First-principles data

We ran PET-OMat-S (machine-learned potential) on GeNiSi (space group F-43m) and found that its mean atomic volume is 14.5 Å3/atom.

We ran GGA-PBEsol on a neutral native Ag interstitial (Ag<sub>i</sub>) in Ag (27 atoms per supercell) (remark: doubtful) and found that its density of states N(E) averaged over approximately E<sub>F</sub> ± 0.4 eV is 0.290 states/eV per atom.

When triclinic InGa<sub>3</sub>GeO<sub>8</sub> (space group P1, no. 1) is calculated with LDA, the lattice parameter a is 3.033 Å, the length of lattice vector b is 6.263 Å and the lattice parameter c is 7.984 Å.

When a two-dimensional crystal of hexagonal ordered GaSe<sub>0.5</sub>S<sub>0.5</sub> (space group P6<sub>3</sub>mc, no. 186) (thickness of 3 layers) is calculated with LDA (remark: doubtful), the electron affinity χ is 4.06 eV.

We ran PBE+D3(BJ) on a neutral H interstitial in BiInO3 (space group R32) (30-atom cell) and found that its calculated widest gap in the density of states around E<sub>F</sub> is 1.493 eV and its calculated E<sub>gap</sub> (HOMO-LUMO) is 0.000 eV.

We ran PW91 on orthorhombic ordered K<sub>0.5</sub>Na<sub>0.5</sub>LaSn<sub>2</sub>O<sub>6</sub> (space group Pmm2, no. 25) (remark: doubtful: it includes the strain energy of another functional's geometry) and found that its mixing energy relative to KLaSn<sub>2</sub>O<sub>6</sub> and NaLaSn<sub>2</sub>O<sub>6</sub> in the Amm2 structure is 0.419 meV/atom.

When a neutral O-site vacancy (V<sub>O</sub>) in orthorhombic Ca<sub>3</sub>GeO (space group Imma, no. 74) (relative to the pure elements, supercell of 30 atoms) is calculated with MACE-MPA-0 (machine-learned potential), the formation energy E<sub>f</sub> is 7.19 eV.

When the (001) surface of TaW2 (space group Fmmm) (6.8 Å film) is calculated with r²SCAN, the work function Φ is 4.96 eV.

We ran HSE06 on the (010) surface of Mg2SnS3 (space group Immm) (5.5 Å film) and found that its calculated lowest direct bandgap is 3.121 eV.

We ran LDA on Fe replacing Co (Fe<sub>Co</sub>) (site 1 of 3) in tetragonal RuCo<sub>5</sub>Al<sub>6</sub> (space group P4/mmm, no. 123) (substitution level 1/10) and found that its density of states N(E) averaged over approximately E<sub>F</sub> ± 0.4 eV is 0.497 states/eV per atom.

When a neutral Zr-site vacancy (V<sub>Zr</sub>) in rock-salt ZrC (32 atoms per supercell) is calculated with RPBE, the density of states N(E) averaged over approximately E<sub>F</sub> ± 0.4 eV is 0.266 states/eV per atom.

We ran GGA-PBE on a neutral vacancy (V<sub>Ru</sub>) in fcc Ru (27 atoms per supercell) and found that its density of states N(E) averaged over approximately E<sub>F</sub> ± 0.4 eV is 1.121 states/eV per atom.

When trigonal Ga<sub>2</sub>AsBi(11-20) (space group P3m1, no. 156) (6.5 Å thick layer) is calculated with PBEsol+D3(BJ), the ionisation energy is 4.68 eV.

When Te replacing As (Te<sub>As</sub>) in monoclinic Al<sub>6</sub>AsP<sub>2</sub>Sb<sub>3</sub> (space group Cm, no. 8) (substitution level 1/4) is calculated with revPBE+D3(BJ) (remark: doubtful: it includes the strain energy of another functional's geometry), the substitution energy E<sub>sub</sub> is 0.67 eV.

When the (110) surface of MoNiSi (space group F-43m) (7.8 Å film) is calculated with GGA-PBEsol, the density of states N(E) averaged over approximately E<sub>F</sub> ± 0.2 eV is 1.128 states/eV per atom, the DOS spin polarization near E<sub>F</sub> is 24.08 % and the largest on-site spin moment is 0.598 μB.

When a neutral Al-site vacancy (V<sub>Al</sub>) (site 2 of 2) in triclinic InGaAlAs<sub>3</sub> (space group P1, no. 1) (24 atoms per supercell) is calculated with GGA-PBEsol, the mean radial shift ⟨Δr⟩ of the defect's first neighbours (negative if inward) is -0.262 Å and the max. displacement of host atoms is 0.622 Å.

When the (11-20) surface of wurtzite ZnSe (space group P63mc) (8.0 Å film) is calculated with GGA-PBEsol, the electron affinity χ is 3.69 eV. In the lab, ZnSe (cubic, F-43m) shows an electron affinity of 4.09 eV.

We ran GGA-PBEsol on marcasite-type FeSe<sub>2</sub>(100) (16.5 Å thick layer) and found that its work function Φ is 5.04 eV.

When a slab cut parallel to the (110) plane of InAs (thickness ≈ 11 Å, Sb substituted for the outermost As) is calculated with PBE0@PBE, the calculated band gap is 1.55 eV.

When CrFeSeTe (space group P3m1) is calculated with vdW-DF-cx, the density of states N(E) averaged over approximately E<sub>F</sub> ± 0.2 eV is 0.512 states/eV per atom, the Fermi-surface average of v<sub>F</sub> is 3.129 10⁵ m/s, the DOS spin polarization near E<sub>F</sub> is 75.44 % and the largest on-site spin moment is 3.247 μB.

We ran GGA-PBE on InAlPSb (space group R3m) and found that its formation energy from the elements is -0.15 eV per atom.

When tetragonal YNi<sub>2</sub>B<sub>2</sub>C (space group I4/mmm, no. 139) is calculated with rev-vdW-DF2, the density of states N(E) averaged over approximately E<sub>F</sub> ± 0.4 eV is 0.391 states/eV per atom.

We ran rev-vdW-DF2 on antiferrodistortive SrTiO<sub>3</sub>(100) (11.0 Å thick layer) and found that its electron affinity χ is 3.92 eV. Experiment gives SrTiO3 (Pm-3m) an electron affinity of 3.9 eV.

We ran BLYP on monoclinic BaSr<sub>2</sub>CdGe<sub>4</sub>Si (space group Cm, no. 8) and found that its density of states N(E) averaged over approximately E<sub>F</sub> ± 0.4 eV is 0.252 states/eV per atom.

We ran HSE06 on tetragonal SrCaPCl(110) (space group P4/mmm, no. 123) (6.1 Å thick layer) and found that its calculated band gap is 2.02 eV.

When tetragonal NbCo<sub>2</sub>Al(110) (space group P4/mmm, no. 123) (3.9 Å thick layer) is calculated with r²SCAN, the work function Φ is 4.20 eV.

We ran GGA-PBE on Fe replacing Al (Fe<sub>Al</sub>) (site 3 of 4) in orthorhombic TiTaAl<sub>4</sub> (space group Amm2, no. 38) (substitution level 1/24) and found that its lattice parameter a is 4.003 Å, its length of lattice vector b is 3.910 Å, its lattice parameter c is 12.21 Å, its ⟨d⟩ from the doped site to its 12 NNs is 2.797 Å and its volume change per atom is -0.812 %.

We ran EAM (force field) on cubic Ag<sub>3</sub>Pt(111) (space group Pm-3m, no. 221) (6.9 Å thick layer) and found that its E<sub>surf</sub> is 1.25 J/m2.

When cubic Cs<sub>3</sub>SF (space group Pm-3m, no. 221) is calculated with GGA-PBE, the ω<sub>max</sub>(Γ) of the simulation cell is 220.3 cm-1.

When a two-dimensional crystal of PtPdSe<sub>2</sub>Te<sub>2</sub> is calculated with PBE0@PBE (remark: doubtful), the electron affinity χ is 3.32 eV.

When orthorhombic Au<sub>2</sub>PbP<sub>2</sub> (space group Cmcm, no. 63) is calculated with GGA-PBE (remark: doubtful: it includes the strain energy of another functional's geometry), the formation energy from the elements is -0.15 eV per atom.

When tetragonal MnFe<sub>3</sub> (space group P4/mmm, no. 123) ((001) biaxial strain, ε<sub>∥</sub> = +1%) is calculated with GGA-PBEsol (remark: doubtful), the lattice parameter a is 3.450 Å and the lattice parameter c is 3.377 Å.